Within HSE06, substitutional gallium on the tin site in SrIn₂SnO₆ (R3, No. 146) (1 in 4) (remark: doubtful: it includes the strain energy of another functional's geometry) is found to have an energy of substitution of 2.40 eV.